amorphous In-Ga-Zn oxide (In:Ga:Zn = 1:3:6), Zn atom (bonded to 4 O; 3.35 Å from the defect) at an O vacancy with one H 2.5 Å away (charge -1; as H on metal; the missing O was bonded to 1 Ga and 2 Zn; the metals nearest to the vacant site are Zn at 1.3 Å, Ga at 1.7 Å, Ga at 2.8 Å, Zn at 2.9 Å and Zn at 3.4 Å); r²SCAN (remark: such values missed their lab check; a learned potential made the glass; metals trap two of the electrons, and in HSE06 such forms are almost never as stable as charge +1); ⁶⁷Zn quadrupolar coupling constant C_Q: 21.4 MHz; asymmetry parameter η of the electric field gradient tensor: 0.48
a-InGaZnO (In:Ga:Zn = 5:1:6), Zn atom (bonded to 4 O at 1.90 to 1.98 Å), defect-free, quenched sample 6; HSE06 on r²SCAN geometries (remark: such values missed their lab check; a learned potential made the glass); ⁶⁷Zn quadrupolar coupling constant C_Q: 18.8 MHz